Calculated properties

At the HSE06 level, a P-for-S substitution (site 2 of 4) in a sheet of ZrHf₄S₈Te₂ (1 out of 24) (remark: doubtful) shows a WF of 5.8 eV.
At the r²SCAN level, a thin film exposing the (001) face of NiWSi (about 10 Å thick, orientation given in the ordered crystal's axes, with molybdenum in place of the outermost tungsten) shows a WF of 4.4 eV.